WFeIr2 [I4/mmm] | PBEsol | N(E) within ~0.2 eV of EF: 0.734 states/eV per atom | mean carrier speed at the Fermi energy: 4.270 10⁵ m/s | degree of spin polarisation around EF: 3.46 % | highest spin moment of any atom: 2.169 μ_B
silicon dioxide [P6_322], Be_Si defect, 1/12 substitution | MVS (remark: doubtful: the cell's symmetry or starting geometry may have kept it from a lower structure) | highest spin moment of any atom: 0.384 μ_B
Mg3Sc4Ru [P4/mmm], (110) surface, 11.4 Å film | PET-OMat-S (machine-learned potential) | surface formation energy: 1.12 J m⁻²
Cu2MgSiTe2S2 [Pmn2_1] | HSE06 | density: 4.504 g/cm3 | mean nearest-neighbour (NN) spacing: 2.331 angstrom | cell parameter a: 8.036 angstrom | lattice parameter b: 6.900 angstrom | cell parameter along the c axis: 6.634 angstrom | mean bond length at the S site for 4-fold coordination: 2.338 angstrom